Simulation summary

Formula  System  Theory  WBO(Hf–O, ligand phenolic)  Wiberg bond order from Hf to the ligand's carbonyl O  WBI_min(Hf–OH)  max. WBI(Hf–OH)  Wiberg bond index between hafnium and the aqua ligand
aqueous [Hf(C6H5O3)(OH)3(H2O)]  distorted octahedral, singlet, ligand bound by 1 carbonyl O and 1 phenolic O; ligand, in any protonation state: maltolate  ωB97M-V/SMD//B3LYP-D4 with no outer waters  0.53  0.38  0.80  0.84  0.28